Si: silicon with 3 Cu added and 1 Si removed, in charge state +1, structure 41f2bc was studied in PBEsol, where its energy change from the start equals -0.31 eV.